Simulation summary

| Compound | Space group | System | experiment | Method | Remark | Result |
|---|---|---|---|---|---|---|
| cubic CsIO4 | No. 216 | - | CsIO4 (H0_4, Pnma): density 4.259 g/cm³ | HSE | - | calculated density 3.376 g/cm³; ⟨dNN⟩ 2.066 Å; lattice constant a 8.605 Å; mean distance d_avg of the 4 nearest atoms from the I site 1.762 Å |
| weberite-type La3O7Ta | No. 63 | uniaxial strain ∥ [100]: +1% | - | PET-OMat-S (machine-learned potential) | - | strain energy per atom 0.809 meV/atom; uniaxial stress (tension positive) 1.708 GPa |
| tetragonal In2S2Te | No. 109 | - | - | GGA-PBEsol | - | electron band mass 0.21 m₀ |
| orthorhombic nickel monoaluminide | No. 59 | - | - | PET-MAD-S 1.6 (machine-learned potential) | without LO-TO splitting | maximum zone-center phonon frequency (no LO-TO splitting) 365 cm⁻¹ |
| Lu3NbN4 | Cmmm | - | - | HSE | - | average DOS within approximately ±0.2 eV of the Fermi level 0.185 states/eV per atom |
| tetragonal FeTa5 | No. 123 | (100)-plane biaxial strain: +2.4%, cell clamped out of plane | - | HSEsol | - | calculated electronic band gap 0.00 eV |
| 33R-silicon carbide | - | +3% (0001) biaxial strain | unstrained SiC (33R, R3m): band gap 3.0 eV (4.2 K) | PBEsol+D3(BJ) | - | calculated electronic band gap 1.70 eV |
| triclinic BrCl3CsOTa | No. 1 | - | - | r²SCAN | - | lowest optical-branch frequency at the BZ center (negative for an imaginary mode) 36.91 cm⁻¹ |
| hexagonal Mg5Si | No. 189 | - | - | r²SCAN | doubtful: two programs disagree under PBEsol | electrical resistivity at 300 K 15.9 μΩ cm |
| AlBAs2 | R3m | +2% biaxial strain in the (0001) plane | - | TPSS | - | strain energy per atom 8.026 meV/atom; average in-plane stress (σxx + σyy)/2 (tensile > 0) 3.361 GPa |
| BAl3P3As | Pmm2 | - | - | r²SCAN | - | calculated density 2.875 g/cm³; ⟨dNN⟩ 2.272 Å; lattice constant a 3.711 Å; lattice constant b 3.712 Å; unit-cell parameter c 10.88 Å; mean distance d_avg of the 4 nearest atoms from the B site 2.142 Å |
| tetragonal BiCaHMg | No. 129 | - | - | GGA-PBEsol | without LO-TO splitting | maximum zone-center phonon frequency (no LO-TO splitting) 750 cm⁻¹ |
| tetragonal AlBaGaTe4 | No. 111 | - | - | GGA-PBEsol | - | electron band mass 0.24 m₀ |
| La2YLuO6 | P21/c | - | - | WC | - | electron band mass 1.70 m₀ |
| monoclinic O2S4SrTa2 | No. 5 | - | - | r²SCAN | doubtful | electron band mass 1.40 m₀ |
| MnPd2PtO6 | Cmmm | -0.75% biaxial strain in the (001) plane | - | TASK | - | average DOS within approximately ±0.2 eV of the Fermi level 0.271 states/eV per atom; spin polarization P close to the Fermi level 16.51 %; highest spin moment of any atom 4.454 μ_B |
| rhombohedral ordered Sr0.5Ca0.5S | No. 166 | - | - | RPA@r²SCAN | - | E_f -2.53 eV/atom |
| Cs2RbInF6 | R-3 | - | - | r²SCAN | - | total (electronic + ionic) dielectric constant 8.4 |
| La3YO6 | P3m1 | - | - | DD-PBE0 | - | calculated electronic band gap 6.01 eV |
| orthorhombic BaGa2Se4 | No. 66 | - | - | GGA-PBEsol | - | E_f -1.08 eV/atom |
| cubic PdPtScY | No. 216 | - | - | HSE | without LO-TO splitting | maximum zone-center phonon frequency (no LO-TO splitting) 214 cm⁻¹ |
| InGa2 | R-3m | - | - | r²SCAN | - | electrical resistivity at 300 K 16.2 μΩ cm |
| rhombohedral magnesium thioaluminate | No. 166 | - | - | r²SCAN+D3(BJ) | - | lattice constant a 3.678 Å; unit-cell parameter c 36.54 Å; calculated density 2.403 g/cm³; ⟨dNN⟩ 2.256 Å |
| CaZnPH | R-3m | - | - | SevenNet-l3i5 (machine-learned potential) | - | E_f -0.70 eV/atom |
| cubic Rh7Ti | No. 225 | +2% (001) biaxial strain | - | HSE | - | average volume per atom 13.9 Å^3/atom |
| tetragonal AlCaIr2Zr | No. 119 | - | - | PET-OMat-S (machine-learned potential) | - | C44 27.48 GPa; νH 0.368; vL (polycrystal) 4.304 km s⁻¹; S-wave velocity of the polycrystalline material 1.967 km s⁻¹; Debye temperature from elastic constants 241.2 K |
| tetragonal CdMgP4Sn2 | No. 82 | - | - | r²SCAN+D3(BJ)-ATM | - | hole effective mass mh* harmonically averaged over directions 0.274 m₀ |
| rhombohedral AsIRa2 | No. 166 | - | - | r²SCAN+D3(BJ) | - | lowest optical-branch frequency at the BZ center (negative for an imaginary mode) 52.66 cm⁻¹; average high-frequency dielectric constant 5.369; static refractive index n(0) averaged over directions 2.317 |
| trigonal O2Sc2Te | No. 164 | - | - | HSE | doubtful | calculated electronic band gap 0.47 eV |
| cubic IrPt3 | No. 221 | - | - | AM05 | - | E_f 0.08 eV/atom |
| tetragonal Ag2Se4Zn | No. 88 | lattice parameters set to Ag2CdSe4 values | - | r²SCAN | without LO-TO splitting | maximum zone-center phonon frequency (no LO-TO splitting) 221 cm⁻¹ |
| orthorhombic barium disulfide | No. 71 | - | - | HSE | - | E_f -1.56 eV/atom |